Compound, Space group, System, Functional, Remark, Result
GaAs, F-43m, "As vacancy at the As core of the perfect 60° dislocation, Burgers vector 1/2⟨110⟩, line along ⟨110⟩, glide plane (111), core structure: glide set, with a 5/7 ring and a single period, one defect per 16.0 Å of line", r2SCAN, "this method missed its lab check in Si; includes the potential of a charged line, which depends on the cell", binding energy to the dislocation (positive = attractive) at a Fermi level 0.16 eV above the VBM 2.37 eV; binding energy to the dislocation (positive = attractive) at a Fermi level 0.72 eV above the VBM 2.80 eV
SiC, P6₃mc, "Mg on Si's site at the Si core of the basal 90° Shockley partial, 4H polytype, Burgers vector 1/3⟨1-100⟩, line along ⟨11-20⟩, glide plane (0001), core structure: glide set, with the double-period reconstruction, one defect per 12.3 Å of line", r2SCAN, this method missed its lab check in Si, "binding energy to the dislocation (positive = attractive) for a mid-gap Fermi level, charge state 0 at the core and -2 in the bulk 1.52 eV; segregation energy to the dislocation for charge state +1, sign chosen so that positive means attraction 3.39 eV; segregation energy to the dislocation for charge state 0, sign chosen so that positive means attraction 2.81 eV; segregation energy to the dislocation for charge state -1, sign chosen so that positive means attraction 1.58 eV; segregation energy to the dislocation for charge state -2, sign chosen so that positive means attraction 1.23 eV"
InP, F-43m, "Se on P's site at the In core of the 30° Shockley partial, Burgers vector 1/6⟨112⟩, line along ⟨110⟩, glide plane (111), core structure: glide set, with its core atoms paired along the line, one defect per 16.7 Å of line", r2SCAN, "this method missed its lab check in Si; includes the potential of a charged line, which depends on the cell", "segregation energy to the dislocation for charge state +1, sign chosen so that positive means attraction 0.29 eV"
Si, Fd-3m, "interstitial Ca at the 90° Shockley partial, Burgers vector 1/6⟨112⟩, line along ⟨110⟩, glide plane (111), core structure: glide set, with the single-period reconstruction, one defect per 15.4 Å of line", dielectric-dependent r2SCAN hybrid on r2SCAN geometries, "the same calculation in r2SCAN missed its lab check; the clean core has a lower form, which was corrected for", "segregation energy to the dislocation for charge state +2, sign chosen so that positive means attraction 2.11 eV"
Pt, Fm-3m, "Pd on Pt's site at the 1/2⟨110⟩ 60° dislocation, Burgers vector 1/2⟨110⟩, line along ⟨110⟩, glide plane (111), one defect per 8.3 Å of line", RPBE on PBEsol geometries, the same calculation in r2SCAN missed its lab check in other metals, "defect–dislocation binding energy, positive for attraction 0.06 eV"
Ge, Fd-3m, "C on Ge's site at the perfect screw dislocation, Burgers vector 1/2⟨110⟩, line along ⟨110⟩, core structure: glide set, reconstructed with a double period, one defect per 16.1 Å of line", dielectric-dependent r2SCAN hybrid on r2SCAN geometries, the same calculation in r2SCAN missed its lab check in Si; an electronic state is unsure, "segregation energy to the dislocation for charge state 0, sign chosen so that positive means attraction 0.29 eV"
Ta, Im-3m, "V on Ta's site at the 1/2⟨111⟩ 71° mixed dislocation, Burgers vector 1/2⟨111⟩, line along ⟨111⟩, glide plane (110), one defect per 8.5 Å of line", PBEsol, the same calculation in r2SCAN missed its lab check, "defect–dislocation binding energy, positive for attraction 0.59 eV"
GaP, F-43m, "In on Ga's site at the Ga core of the Lomer edge dislocation, Burgers vector 1/2⟨110⟩, line along ⟨110⟩, glide plane (001), core structure: 5/7 ring, one defect per 15.4 Å of line", r2SCAN, this method missed its lab check in Si; the crystal between the cell's cores is strongly sheared, binding energy to the dislocation (positive = attractive) at a Fermi level 0.34 eV above the VBM 0.53 eV; binding energy to the dislocation (positive = attractive) at a Fermi level 1.14 eV above the VBM 0.53 eV
GaN, P6₃mc, "F on N's site at the threading edge (a-type) dislocation, Burgers vector 1/3⟨11-20⟩, line along [0001], glide plane (1-100), core structure: 8 ring, one defect per 10.4 Å of line", HSE06 on r2SCAN geometries, "the same calculation in r2SCAN missed its lab check in Si; the clean core has a lower form, which was corrected for; the core shifts or is rebuilt, so it depends on the defects' spacing", "binding energy to the dislocation (positive = attractive) for a mid-gap Fermi level, charge state 0 at the core and +2 in the bulk 2.37 eV; segregation energy to the dislocation for charge state +2, sign chosen so that positive means attraction 1.94 eV; segregation energy to the dislocation for charge state 0, sign chosen so that positive means attraction 4.52 eV"